First-principles data

When HCOOH(ads) → HCO(ads) + OH(ads) on Rh(111) at an acac precoverage of 1.9 nm⁻² (1.57 nm² cell, acac: acetylacetonate) is calculated with RPBE//rev-vdW-DF2, the intrinsic activation energy of the surface step, from the adsorbed reactant is 0.67 eV and the reverse barrier referenced to the products adsorbed separately is 0.32 eV.